crystal; functional; remark; thermochemical threshold Eth(0 K) [eV]
Cl-loss channel forming Al(SiCl3)Cl⁻ in DEA to gaseous Al(SiCl3)Cl2; PBE0-D3(BJ)//ωB97X-D3(BJ); not checked against measurements; 2.22
gas-phase dissociative ionization e⁻ + SiH2(OMe)2 → SiH(OMe)2 + H⁺ + 2 e⁻; ωB97M-V//ωB97X-D3(BJ); not checked against measurements; 17.51
gas-phase ion-pair dissociation e⁻ + GeBr3I → GeBr3⁺ + I⁻ + e⁻; PBE0-D3(BJ)//ωB97X-D3(BJ); not checked against measurements; 7.57
gas-phase dissociative electron attachment e⁻ + BH2(OEt) → BH2 + OEt⁻; CCSD(T)//ωB97X-D3(BJ); not checked against measurements; 4.37